Computed values

compound	space group	theory	remark	energy of formation [eV per atom]
CdGa4P4Se	R3m	PET-OMAD-S (machine-learned potential)	-	-0.40
Ga2AlB2As5	Imm2	MACE-MPA-0 (machine-learned potential)	-	-0.07
Sc2FeAg	P4/mmm	SevenNet-0 (machine-learned potential)	-	-0.26
SrYLuF8	C2/c	PET-MAD-S 1.6 (machine-learned potential)	-	-4.42
EuPtAl2	Cmcm	PET-OMat-S (machine-learned potential)	-	-0.88
C12H14N2O2Se4	P2_1/c	r²SCAN+D3(BJ)	-	-0.14
HfAlGe	Cmcm	PBEsol	-	-0.50
ScTiRu	P-62m	HSE06	doubtful: it includes the strain energy of another functional's geometry	-0.47